crystal & symmetry & system & functional & remark & result \\
\hline
one Mg atom on free-standing monolayer 1H-MoSe2 with a vacancy of one Mo and three of its Se neighbours (cut from the upper face) & - & where it lands from below & r2SCAN+rVV10 & - & Bader charge of Mg 1.58 e; Hirshfeld moment of Mg 0.00 μB; net spin moment 0.0 μB; shortest Mg-Se distance 2.51 Å; shortest Mg-Mo distance 2.92 Å \\
monoclinic hafnium oxide & - & La substituting for Hf next to S substituting for O, charge 0, spin 1/2, on the O site with 3 Hf at a mean 2.08 Å, about C1 symmetry, nucleus: Hf with 7 O at 2.05 to 2.26 Å and 1 S at 2.74 Å, 2.74 Å from the atom with the most spin & r2SCAN on HSE06 geometries & this charge is never the stable one & net spin on the atom (in its Voronoi cell) -0.006 electrons \\
TaB$_{2}$ (tantalum diboride) & #191 & vacancy-mediated migration of Si, on the Ta sublattice, in a pair with one Ta vacancy & optB86b-vdW on r2SCAN geometries & not checked against measurements; the host rearranges differently round the pair and the lone vacancy & solute-vacancy binding energy (positive if they attract) 0.65 eV \\
the reaction NH2* → NH* + H* on Si-terminated tetragonal WSi2(112) precovered with 7.2 N per nm² & - & 1.24 nm² cell & rev-vdW-DF2 & not checked against measurements; the surface itself rearranges & reaction energy (each species adsorbed separately) -0.03 eV \\